Compound	Case	Method	Remark	net GPC (Mo, 200 °C) [atoms/nm²]	net GPC (Mo, 300 °C) [atoms/nm²]
thermal-mode ALD Mo on Mo(110) (precursor: MoO₂Br₂, co-reactant: NH₃)	doses: 10 Pa for 2 s then 100 Pa for 10 s, with 5 s purges	a mean-field microkinetic model on optB88-vdW//rev-vdW-DF2 (worse than guessing on published processes)	this model missed its lab check; saturation is unsure, as dense layers rebuild the surface; no growth of Mo, with solid MoN favoured; that may be false, as this functional puts deposition too far uphill	0.00	0.00